First-principles data

At the PBEsol level, a (001) film of Fe3Co4 (about 10 Å thick ({100} on the underlying cubic axes), with Pd for the outermost Co) shows a near-Fermi-level density of states (DOS, window half-width ≈ 0.2 eV) of 0.766 states/eV per atom, a spin polarization P close to the Fermi level of -59.26 % and a maximum site-projected spin moment of 2.897 μ_B.
According to PBEsol+DMFT, ScAlNb2O8 [Cm] has a largest screened d-shell local moment in the paramagnetic phase of 0.070 μ_B and an instantaneous d-shell moment (maximum over sites) of 1.371 μ_B.